PET-OMat-S (machine-learned potential) gives tetragonal Co₄LaCaGe₄ (space group P4/mmm, #123) a formation energy of -0.5 eV/atom.